DFT results

Ti3WRu4 (R-3m, #166), neutral Ru-on-Ti antisite (site 2 of 2), 32-atom cell, from the pure elements / r2SCAN meta-GGA / E_f: 1.84 eV
PdAu2Sn2(0 0 1) slab (C2/c, #15), 6.6 Å film / DFT (PBEsol) / γ_surf: 0.79 J m⁻²